Computed values

## AlMoTi (space group P63/mmc, no. 194), same cell size and shape as TiNbAl
DFT-PBEsol results
resistivity times mean free path, ρλ (along c): 16.99 10⁻¹⁶ Ω m²

## IrGaGe (space group F-43m), on the lattice of CoGaGe
HISS results
density of states within about 0.2 eV of the Fermi level: 0.341 states/eV per atom
mean Fermi velocity: 10.95 10⁵ m/s

## FeCaSrBaO6 (space group F-43m, no. 216)
optB88-vdW+SOC results
net moment: 0.40 μB/atom

## Al3Rh2Mn (space group P4/mmm, no. 123), +3% (110) biaxial strain
TPSS results
net moment: 0.42 μB/atom

## Lu2PdZnO6 (space group R-3)
DFT-r2SCAN results
energy of formation: -2.33 eV/atom

## Sn2HfC3 (space group P3m1, no. 156)
DFT-PBEsol results
mean electron mass: 0.58 m_e

## HgLi2SiSe3Te (space group Cm, no. 8)
DFT-PBEsol results
mean electron mass: 0.15 m_e

## HfS (space group I41md, no. 109)
DFT-PBEsol results
remark: without LO-TO splitting
top optical phonon: 360 cm-1